Relaxed structures from a DFT study of the etch step (*N)2(*NH)Si(CF3) + HF(g) + H2O(g) → (*N)2SiF(CF3) + *NH2 + H2O(g) (HF breaking the Si-N back bond (to *NH), with H2O as the proton's relay) on β-Si3N4(0001) with 6.0 NH2 and 6.0 NH per nm²

They can include metastable forms, forms that only their symmetry keeps from distorting, and reference structures, such as a clean host or a free molecule. Many lattices were held, and may come from another functional. Learned potentials proposed many of the starting structures, and made any amorphous part.

A slab (1 C, 3 F, 43 H, 68 N and 45 Si atoms), relaxed in r2SCAN+rVV10 with the first 60 atoms held:
160
Lattice="13.1581 0 0 -6.5791 11.3953 0 0 0 25" pbc="T T F"
H 10.907 0.976 6
H 6.859 1.361 6
H 1.971 1.461 6
H 4.328 4.775 6
H 0.28 5.159 6
H 8.55 5.26 6
H -2.251 8.573 6
H 6.859 8.958 6
H 1.971 9.058 6
H 4.546 1.866 6.36
H -0.657 2.727 6.36
H 9.269 3.005 6.359
H -2.033 5.664 6.36
H 5.922 6.525 6.36
H 2.689 6.803 6.359
H 4.546 9.463 6.36
H -0.657 10.323 6.36
H -3.89 10.602 6.359
N 8.772 0 7.197
Si 10.487 0.212 7.197
Si 7.731 1.379 7.197
Si 1.52 2.207 7.197
N -0.203 2.392 7.197
N 4.609 2.426 7.197
N 8.752 2.779 7.197
N 2.193 3.798 7.197
Si 3.908 4.011 7.197
Si 1.152 5.177 7.197
Si 8.099 6.006 7.197
N -1.97 6.225 7.197
N 6.376 6.191 7.197
N 2.173 6.577 7.197
N -4.386 7.597 7.197
Si -2.672 7.809 7.197
Si 7.731 8.975 7.197
Si 1.52 9.804 7.197
N -0.203 9.989 7.197
N 4.609 10.023 7.197
N -4.406 10.375 7.197
N 4.386 0 8.649
N 10.985 1.02 8.649
N 1.97 1.372 8.649
N 6.783 1.406 8.649
Si 5.059 1.591 8.649
Si -1.152 2.42 8.649
Si 9.251 3.586 8.649
N -2.193 3.799 8.649
N 4.406 4.818 8.649
N 0.203 5.205 8.649
N 8.549 5.171 8.649
Si -1.52 5.389 8.649
Si 5.427 6.218 8.649
Si 2.672 7.384 8.649
N 4.386 7.597 8.649
N -2.173 8.617 8.649
N 1.97 8.969 8.649
N 6.782 9.003 8.649
Si 5.059 9.188 8.649
Si -1.152 10.017 8.649
Si -3.908 11.183 8.649
N 8.773 0 10.129
Si 10.493 0.199 10.102
Si 7.74 1.39 10.101
Si 1.506 2.212 10.093
N -0.219 2.388 10.098
N 4.614 2.413 10.095
N 8.759 2.794 10.095
N 2.192 3.8 10.125
Si 3.913 4.001 10.1
Si 1.158 5.192 10.102
Si 8.085 6.008 10.102
N -1.962 6.211 10.094
N 6.36 6.189 10.094
N 2.181 6.591 10.095
N -4.386 7.597 10.126
Si -2.666 7.797 10.102
Si 7.737 8.985 10.102
Si 1.506 9.805 10.102
N -0.218 9.989 10.093
N 4.618 10.01 10.094
N -4.4 10.389 10.094
N 1.961 1.374 11.55
Si 5.078 1.583 11.549
N 10.985 1.002 11.557
N 6.796 1.415 11.554
Si -1.172 2.406 11.557
Si 9.244 3.607 11.557
N -2.193 3.8 11.649
N 4.407 4.803 11.554
N 0.215 5.216 11.554
N 8.533 5.18 11.556
Si -1.505 5.389 11.558
Si 5.417 6.208 11.557
Si 2.668 7.402 11.557
N 4.386 7.598 11.648
N -2.171 8.601 11.553
N 1.952 8.974 11.556
N 6.796 9.017 11.554
Si 5.077 9.186 11.557
Si -1.163 10.001 11.554
Si -3.907 11.189 11.555
N -2.191 11.393 11.644
N -0.167 2.411 12.947
N 4.562 2.457 12.924
N 8.748 2.731 12.937
N 6.419 6.213 12.941
N -2.011 6.259 12.937
N 2.168 6.527 12.938
N -0.158 10.013 12.935
N 4.564 10.053 12.935
N -4.421 10.348 12.943
Si 10.474 0.227 13.023
Si 7.725 1.365 13.017
Si 1.521 2.233 12.97
Si 3.9 4.028 13.017
Si 1.14 5.166 13.02
Si 8.117 6.017 13.019
Si -2.683 7.83 13.021
Si 7.72 8.974 13.024
Si 1.536 9.805 13.02
N 2.195 3.798 13.148
N 8.767 0 13.18
N -4.388 7.609 13.173
H 9.502 2.689 13.625
H -0.504 3.095 13.627
H -2.414 5.628 13.631
H 2.915 6.492 13.632
H 6.083 6.9 13.62
H 4.172 9.419 13.632
H -0.519 10.664 13.631
H 4.409 1.842 13.714
H -3.701 10.341 13.665
N 10.899 1.129 14.433
N 6.731 1.313 14.435
N 4.322 4.903 14.438
N 0.154 5.064 14.426
N 8.682 5.191 14.428
N -2.244 8.727 14.427
N 6.715 8.876 14.426
N 2.093 8.975 14.427
H 11.882 1.275 14.618
H 8.368 4.242 14.572
H 5.293 5.137 14.589
H -0.506 5.801 14.623
H 1.772 8.028 14.576
H -1.265 8.907 14.597
H 6.096 9.661 14.583
C 1.843 1.413 14.728
H 6.184 2.136 14.653
F 3.071 0.874 14.995
F 0.937 0.48 15.1
H 10.422 0.821 15.271
H 7.22 0.989 15.259
H 3.863 4.597 15.286
H 0.608 4.715 15.259
H 8.619 5.733 15.28
H -2.73 8.466 15.275
H 7.242 8.68 15.269
H 2.067 9.515 15.282
F 1.699 2.418 15.658

A slab (1 C, 4 F, 46 H, 68 N, 1 O and 45 Si atoms), relaxed in r2SCAN+rVV10 with the first 60 atoms held:
165
Lattice="13.1581 0 0 -6.5791 11.3953 0 0 0 25" pbc="T T F"
H 10.907 0.976 6
H 6.859 1.361 6
H 1.971 1.461 6
H 4.328 4.775 6
H 0.28 5.159 6
H 8.55 5.26 6
H -2.251 8.573 6
H 6.859 8.958 6
H 1.971 9.058 6
H 4.546 1.866 6.36
H -0.657 2.727 6.36
H 9.269 3.005 6.359
H -2.033 5.664 6.36
H 5.922 6.525 6.36
H 2.689 6.803 6.359
H 4.546 9.463 6.36
H -0.657 10.323 6.36
H -3.89 10.602 6.359
N 8.772 0 7.197
Si 10.487 0.212 7.197
Si 7.731 1.379 7.197
Si 1.52 2.207 7.197
N -0.203 2.392 7.197
N 4.609 2.426 7.197
N 8.752 2.779 7.197
N 2.193 3.798 7.197
Si 3.908 4.011 7.197
Si 1.152 5.177 7.197
Si 8.099 6.006 7.197
N -1.97 6.225 7.197
N 6.376 6.191 7.197
N 2.173 6.577 7.197
N -4.386 7.597 7.197
Si -2.672 7.809 7.197
Si 7.731 8.975 7.197
Si 1.52 9.804 7.197
N -0.203 9.989 7.197
N 4.609 10.023 7.197
N -4.406 10.375 7.197
N 4.386 0 8.649
N 10.985 1.02 8.649
N 1.97 1.372 8.649
N 6.783 1.406 8.649
Si 5.059 1.591 8.649
Si -1.152 2.42 8.649
Si 9.251 3.586 8.649
N -2.193 3.799 8.649
N 4.406 4.818 8.649
N 0.203 5.205 8.649
N 8.549 5.171 8.649
Si -1.52 5.389 8.649
Si 5.427 6.218 8.649
Si 2.672 7.384 8.649
N 4.386 7.597 8.649
N -2.173 8.617 8.649
N 1.97 8.969 8.649
N 6.782 9.003 8.649
Si 5.059 9.188 8.649
Si -1.152 10.017 8.649
Si -3.908 11.183 8.649
Si 10.493 0.2 10.102
Si 7.741 1.389 10.101
Si 1.506 2.212 10.092
N -0.219 2.384 10.098
N 4.616 2.415 10.097
N 8.763 2.79 10.093
N 2.191 3.798 10.121
Si 3.913 4.003 10.106
Si 1.158 5.19 10.101
Si 8.087 6.007 10.101
N -1.96 6.212 10.095
N 6.36 6.194 10.099
N 2.179 6.591 10.093
N -4.386 7.6 10.123
Si -2.663 7.796 10.104
Si 7.74 8.985 10.091
Si 1.507 9.804 10.102
N -0.218 9.987 10.095
N 4.617 10.009 10.095
N -4.401 10.39 10.094
N 2.195 11.394 10.128
N 1.963 1.373 11.548
N 8.552 5.183 11.545
N 6.789 9.022 11.55
Si -3.897 11.196 11.548
N 4.394 0 11.641
N 10.995 0.991 11.561
N 6.8 1.407 11.554
Si 5.084 1.587 11.553
Si -1.168 2.403 11.56
Si 9.248 3.606 11.554
N -2.189 3.795 11.649
N 4.398 4.806 11.56
N 0.216 5.213 11.552
Si -1.503 5.386 11.559
Si 5.418 6.201 11.566
Si 2.662 7.397 11.557
N 4.382 7.594 11.648
N -2.171 8.6 11.557
N 1.953 8.975 11.556
Si 5.063 9.178 11.552
Si -1.161 9.999 11.556
N -0.161 2.405 12.948
N 4.574 2.463 12.926
N 8.747 2.728 12.928
N 6.436 6.194 12.927
N -1.997 6.256 12.942
N 2.161 6.529 12.94
N -0.167 9.999 12.945
N -4.4 10.344 12.938
Si 10.469 0.227 13.027
Si 7.727 1.365 13.019
Si 1.531 2.237 12.968
Si 3.911 4.033 13.038
Si 1.14 5.162 13.019
Si 8.126 5.992 13.024
Si -2.668 7.823 13.03
Si 7.778 8.956 12.952
Si 1.526 9.799 13.022
N 4.561 10.034 12.956
N 2.199 3.799 13.138
N -4.383 7.596 13.143
N 2.187 11.388 13.174
H 9.479 2.724 13.638
H -0.493 3.097 13.624
H -2.423 5.628 13.629
H 2.917 6.481 13.625
H 4.049 9.404 13.585
H -3.654 10.297 13.636
H -0.535 10.635 13.65
H 4.487 1.867 13.739
H 6.034 6.536 13.804
H 5.992 9.757 14.23
N 10.902 1.12 14.433
N 6.741 1.317 14.441
N 0.155 5.047 14.423
N 8.733 5.201 14.42
N 2.114 8.977 14.419
N 6.777 9.123 14.449
N 4.266 4.878 14.478
N -2.305 8.714 14.456
H 11.88 1.301 14.611
H 8.381 4.277 14.625
H -0.515 5.775 14.624
H 1.817 8.024 14.576
C 1.859 1.414 14.723
H 6.246 2.163 14.694
H -1.34 8.887 14.696
H 5.14 5.267 14.805
H 6.394 8.189 14.905
F 3.07 0.851 14.985
F 0.93 0.486 15.094
H 3.629 4.721 15.246
H 8.727 5.792 15.249
H 7.361 9.552 15.167
H 10.425 0.838 15.279
H 7.22 0.947 15.253
H 0.607 4.695 15.256
H -2.852 8.416 15.259
H 2.12 9.513 15.276
F 6.093 6.999 15.564
F 1.723 2.41 15.656
H 7.514 7.239 16.253
O 8.444 7.495 16.508
H 8.467 7.427 17.467

A slab (1 C, 4 F, 46 H, 68 N, 1 O and 45 Si atoms), relaxed in r2SCAN+rVV10 with the first 60 atoms held:
165
Lattice="13.1581 0 0 -6.5791 11.3953 0 0 0 25" pbc="T T F"
H 10.907 0.976 6
H 6.859 1.361 6
H 1.971 1.461 6
H 4.328 4.775 6
H 0.28 5.159 6
H 8.55 5.26 6
H -2.251 8.573 6
H 6.859 8.958 6
H 1.971 9.058 6
H 4.546 1.866 6.36
H -0.657 2.727 6.36
H 9.269 3.005 6.359
H -2.033 5.664 6.36
H 5.922 6.525 6.36
H 2.689 6.803 6.359
H 4.546 9.463 6.36
H -0.657 10.323 6.36
H -3.89 10.602 6.359
N 8.772 0 7.197
Si 10.487 0.212 7.197
Si 7.731 1.379 7.197
Si 1.52 2.207 7.197
N -0.203 2.392 7.197
N 4.609 2.426 7.197
N 8.752 2.779 7.197
N 2.193 3.798 7.197
Si 3.908 4.011 7.197
Si 1.152 5.177 7.197
Si 8.099 6.006 7.197
N -1.97 6.225 7.197
N 6.376 6.191 7.197
N 2.173 6.577 7.197
N -4.386 7.597 7.197
Si -2.672 7.809 7.197
Si 7.731 8.975 7.197
Si 1.52 9.804 7.197
N -0.203 9.989 7.197
N 4.609 10.023 7.197
N -4.406 10.375 7.197
N 4.386 0 8.649
N 10.985 1.02 8.649
N 1.97 1.372 8.649
N 6.783 1.406 8.649
Si 5.059 1.591 8.649
Si -1.152 2.42 8.649
Si 9.251 3.586 8.649
N -2.193 3.799 8.649
N 4.406 4.818 8.649
N 0.203 5.205 8.649
N 8.549 5.171 8.649
Si -1.52 5.389 8.649
Si 5.427 6.218 8.649
Si 2.672 7.384 8.649
N 4.386 7.597 8.649
N -2.173 8.617 8.649
N 1.97 8.969 8.649
N 6.782 9.003 8.649
Si 5.059 9.188 8.649
Si -1.152 10.017 8.649
Si -3.908 11.183 8.649
N 8.774 0 10.119
Si 10.491 0.199 10.098
Si 7.74 1.386 10.098
Si 1.505 2.213 10.093
N -0.221 2.39 10.1
N 4.614 2.411 10.095
N 8.758 2.793 10.099
N 2.192 3.799 10.124
Si 3.913 3.999 10.1
Si 1.16 5.194 10.101
Si 8.085 6.008 10.101
N -1.96 6.214 10.093
N 6.36 6.185 10.095
N 2.182 6.593 10.097
N 8.771 7.596 10.117
Si -2.67 7.798 10.099
Si 7.737 8.982 10.102
Si 1.511 9.803 10.106
N -0.216 9.991 10.094
N 4.62 10.011 10.096
N -4.404 10.389 10.094
N 6.794 1.401 11.549
Si 5.077 1.578 11.548
N -2.187 8.609 11.548
Si -1.167 10.001 11.546
N 10.977 1.009 11.554
N 1.953 1.374 11.552
Si -1.177 2.41 11.557
Si 9.24 3.612 11.556
N 4.411 4.795 11.555
N 0.216 5.214 11.553
N 8.541 5.189 11.556
Si -1.503 5.393 11.556
Si 5.42 6.2 11.56
Si 2.668 7.408 11.561
N 4.39 7.59 11.65
N 1.965 8.983 11.559
N 6.798 9.006 11.553
Si 5.081 9.177 11.553
Si -3.916 11.187 11.555
N -2.2 11.392 11.645
N -2.196 3.805 11.655
N 4.556 2.448 12.928
N 8.714 2.741 12.929
N 6.422 6.193 12.944
N -1.996 6.27 12.936
N 2.17 6.526 12.941
N -0.155 9.982 12.914
N 4.591 10.062 12.923
N -4.439 10.352 12.945
Si 10.465 0.209 13.006
Si 7.729 1.35 13.011
Si 1.512 2.233 12.971
N -0.18 2.419 12.958
Si 3.897 4.026 13.018
Si 1.142 5.168 13.018
Si 8.121 6.017 13.026
Si -2.687 7.832 13.014
Si 7.707 8.972 13.034
Si 1.535 9.792 13.049
N 2.192 3.795 13.146
N 2.189 11.389 13.147
N -4.388 7.614 13.156
H -0.483 3.151 13.607
H -2.403 5.638 13.627
H 2.92 6.485 13.632
H 6.081 6.872 13.627
H 4.3 1.821 13.682
H 9.291 2.932 13.74
H 4.394 9.463 13.719
H -3.75 10.395 13.691
H -0.673 10.191 13.757
N 4.315 4.902 14.437
N 0.149 5.047 14.42
N 8.711 5.246 14.447
N -2.218 8.694 14.447
N 6.73 8.833 14.441
N 10.985 0.896 14.527
H 11.931 1.267 14.501
N 6.869 1.456 14.52
H 6.122 2.142 14.529
N 1.912 9.032 14.523
H 5.286 5.127 14.602
H -0.505 5.79 14.621
H 1.813 8.033 14.617
C 1.837 1.408 14.727
H 8.393 4.353 14.795
H -1.263 8.582 14.767
H 6.121 9.571 14.768
H 6.534 0.588 14.921
F 3.074 0.865 14.986
H 10.36 1.562 14.988
F 0.938 0.473 15.098
H 2.613 9.418 15.147
H 8.878 5.872 15.223
H 7.205 8.417 15.232
H -2.852 8.569 15.226
H 3.845 4.606 15.283
H 0.614 4.714 15.254
H 4.393 11.127 15.404
H 8.135 2.069 15.597
F 1.703 2.409 15.657
F 4.35 10.239 15.934
O 8.931 2.527 15.99
H 9.013 2.197 16.889

A slab (1 C, 3 F, 43 H, 68 N and 45 Si atoms), relaxed in r2SCAN+rVV10 with the first 60 atoms held:
160
Lattice="13.1581 0 0 -6.5791 11.3953 0 0 0 25" pbc="T T F"
H 10.907 0.976 6
H 6.859 1.361 6
H 1.971 1.461 6
H 4.328 4.775 6
H 0.28 5.159 6
H 8.55 5.26 6
H -2.251 8.573 6
H 6.859 8.958 6
H 1.971 9.058 6
H 4.546 1.866 6.36
H -0.657 2.727 6.36
H 9.269 3.005 6.359
H -2.033 5.664 6.36
H 5.922 6.525 6.36
H 2.689 6.803 6.359
H 4.546 9.463 6.36
H -0.657 10.323 6.36
H -3.89 10.602 6.359
N 8.772 0 7.197
Si 10.487 0.212 7.197
Si 7.731 1.379 7.197
Si 1.52 2.207 7.197
N -0.203 2.392 7.197
N 4.609 2.426 7.197
N 8.752 2.779 7.197
N 2.193 3.798 7.197
Si 3.908 4.011 7.197
Si 1.152 5.177 7.197
Si 8.099 6.006 7.197
N -1.97 6.225 7.197
N 6.376 6.191 7.197
N 2.173 6.577 7.197
N -4.386 7.597 7.197
Si -2.672 7.809 7.197
Si 7.731 8.975 7.197
Si 1.52 9.804 7.197
N -0.203 9.989 7.197
N 4.609 10.023 7.197
N -4.406 10.375 7.197
N 4.386 0 8.649
N 10.985 1.02 8.649
N 1.97 1.372 8.649
N 6.783 1.406 8.649
Si 5.059 1.591 8.649
Si -1.152 2.42 8.649
Si 9.251 3.586 8.649
N -2.193 3.799 8.649
N 4.406 4.818 8.649
N 0.203 5.205 8.649
N 8.549 5.171 8.649
Si -1.52 5.389 8.649
Si 5.427 6.218 8.649
Si 2.672 7.384 8.649
N 4.386 7.597 8.649
N -2.173 8.617 8.649
N 1.97 8.969 8.649
N 6.782 9.003 8.649
Si 5.059 9.188 8.649
Si -1.152 10.017 8.649
Si -3.908 11.183 8.649
N 8.772 0 10.128
Si 10.493 0.199 10.102
Si 7.74 1.39 10.101
Si 1.506 2.212 10.094
N -0.219 2.388 10.098
N 4.614 2.413 10.095
N 8.76 2.794 10.095
N 2.192 3.8 10.126
Si 3.913 4.001 10.101
Si 1.158 5.192 10.101
Si 8.085 6.008 10.102
N -1.962 6.212 10.094
N 6.36 6.189 10.094
N 2.182 6.591 10.095
N -4.386 7.597 10.127
Si -2.666 7.797 10.102
Si 7.737 8.986 10.102
Si 1.506 9.804 10.102
N -0.219 9.989 10.093
N 4.618 10.01 10.094
N -4.399 10.389 10.094
Si 5.077 1.582 11.549
N 10.985 1.002 11.556
N 1.96 1.374 11.551
N 6.795 1.416 11.553
Si -1.173 2.406 11.556
Si 9.244 3.606 11.557
N -2.194 3.8 11.648
N 4.409 4.802 11.555
N 0.215 5.217 11.554
N 8.533 5.18 11.556
Si -1.505 5.389 11.558
Si 5.418 6.208 11.558
Si 2.668 7.402 11.557
N 4.386 7.598 11.647
N -2.171 8.602 11.553
N 1.951 8.973 11.555
N 6.796 9.018 11.555
Si 5.077 9.186 11.557
Si -1.162 10.002 11.555
Si -3.908 11.188 11.556
N -2.191 11.393 11.644
N -0.169 2.412 12.946
N 4.561 2.455 12.925
N 8.747 2.73 12.937
N 6.42 6.216 12.941
N -2.013 6.259 12.936
N 2.17 6.525 12.938
N -0.158 10.012 12.936
N 4.563 10.054 12.936
N -4.419 10.346 12.943
Si 10.474 0.228 13.024
Si 7.724 1.365 13.017
Si 1.519 2.233 12.971
Si 3.9 4.027 13.017
Si 1.14 5.166 13.019
Si 8.117 6.017 13.019
Si -2.682 7.83 13.021
Si 7.72 8.974 13.024
Si 1.537 9.805 13.02
N 8.767 0 13.179
N 2.195 3.797 13.15
N -4.387 7.608 13.174
H 9.504 2.687 13.622
H -0.503 3.098 13.626
H -2.421 5.628 13.627
H 2.92 6.485 13.629
H 6.088 6.907 13.618
H 4.168 9.419 13.63
H -0.516 10.667 13.629
H 4.39 1.837 13.71
H -3.699 10.337 13.664
N 10.893 1.131 14.434
N 6.732 1.308 14.436
N 4.324 4.907 14.435
N 0.149 5.064 14.423
N 8.684 5.187 14.424
N -2.241 8.726 14.427
N 6.711 8.877 14.423
N 2.097 8.979 14.428
H 11.873 1.284 14.627
H 8.374 4.235 14.563
H 5.296 5.142 14.581
H -0.509 5.806 14.61
H 1.783 8.031 14.583
H -1.261 8.91 14.589
H 6.085 9.658 14.569
C 1.838 1.411 14.727
H 6.168 2.118 14.654
F 3.066 0.875 14.999
F 0.932 0.474 15.094
H 10.41 0.828 15.27
H 7.222 0.988 15.261
H 3.872 4.595 15.285
H 0.608 4.732 15.26
H 8.631 5.723 15.28
H -2.715 8.454 15.278
H 7.231 8.688 15.272
H 2.071 9.523 15.28
F 1.686 2.414 15.658
